When hexagonal O2S2Y2Zr (space group #194) is calculated with DFT (r2SCAN), the volume per atom is 17.0 Å3/atom.
We ran DFT (r2SCAN) on tetragonal Ge2Mn2Sc (space group #139) and found that its largest local moment is 3.30 μ_B, its saturation magnetisation μ_0M_s is 0.00 T, its magnitude of the spin polarisation of the Fermi-level density of states is 0.0 % and its energy advantage of parallel spin alignment over the best alternative arrangement is -42.9 meV per magnetic atom.
When zinc-blende CdO is calculated with r2SCAN+rVV10, the shear modulus μ is 13 GPa and the Young's modulus is 38 GPa.
When rhombohedral Ba4Cl2S3 (space group #166) is calculated with G0W0 with the Bethe-Salpeter equation (from r2SCAN) (remark: estimated for the indirect exciton, with the direct one at 4.01 eV), the theoretical G0W0+BSE optical gap is 3.87 eV.
When triclinic Ag6F9V2 (space group #2) is calculated with r2SCAN+U, the formation energy from the elements is -1.92 eV atom⁻¹.
We ran DFT-PBE on ZrVN (space group P4/nmm) and found that its formation energy from the elements is -1.20 eV atom⁻¹.
When orthorhombic Al2BrClO2 (space group #38) is calculated with r2SCAN+rVV10, the magnetic moment per atom is 0.00 μB/atom.
When monoclinic CoNiO5P (space group #15) is calculated with a study of an altermagnet's splitting in HSE06 (with r2SCAN's k-mesh correction) (remark: from a coarse k-mesh), the average altermagnetic spin splitting (HSE06) is 0.075 eV.
We ran DFT (r2SCAN) on trigonal NaNi2S2 (space group #164) and found that its formation energy from the elements is -0.67 eV atom⁻¹.
We ran evGW0 on cubic Ba2GaO6Ta (space group #225) and found that its theoretical electronic band gap is 6.08 eV.
We ran DFT-PBE on Sm2O2Se (space group P-3m1) and found that its calculated density is 7.24 g/cm³ and its decomposition energy ΔEd (compound minus competing phases) is -97 meV/atom.
We ran DFT (r2SCAN) on cubic Co3H12Li4 (space group #229) and found that its calculated density is 2.82 g/cm³, its decomposition energy ΔEd (compound minus competing phases) is 37 meV/atom, its cohesive energy (E_coh) is 2.76 eV atom⁻¹ and its density of states at the Fermi energy is 0.04 per eV per atom.
Measurements on FeO3Ti (ilmenite, R-3) find an ordered moment of 4 μB (for Fe). When monoclinic FeO3Ti (space group #8) is calculated with r2SCAN+U, the largest local moment is 3.45 μ_B, the saturation magnetisation μ_0M_s is 0.44 T and the energy advantage of parallel spin alignment over the best alternative arrangement is -14 meV per magnetic atom.
We ran DFT (r2SCAN) on trigonal MnNiO6Sr2 (space group #164) and found that its volume per atom is 12.1 Å3/atom.
We ran r2SCAN+U on orthorhombic Mn2O4Sn (space group #74) and found that its formation energy from the elements is -1.99 eV atom⁻¹.
We ran BEEF-vdW against the same structure on 1T-PdSe2 (compare: structure) and found that its BEEF-vdW excess energy over the more stable structure reported for the trial is 28 meV/atom.